Computed values

compound & space group & system & functional & result \\
\hline
IrNi$_3$ & No. 123 & (110) facet, 5.5 Å slab & DFT (LDA) & electronic DOS in a window of about ±0.2 eV centered on the Fermi energy 1.867 states/eV per atom; spin polarisation near the Fermi level -25.49 %; highest spin moment of any atom 0.599 μB \\
W$_4$Mo$_5$ & No. 139 & (110) facet, 13.3 Å slab & DFT (r2SCAN) & workfunction 4.7 eV \\
sodium hexafluoroscandate & No. 14 & Cl replacing F (site 1 of 3), on 1 of 24 sublattice sites & DFT-PBEsol & energy of substitution 2.5 eV \\
HfCoPdIn & No. 216 & Cu replacing Pd, on 1 of 8 sublattice sites & DFT-PBEsol & length of lattice vector a 6.324 Å; average bond length at the dopant site (8 nearest neighbors) 2.702 Å; relative change in volume per atom -0.698 % \\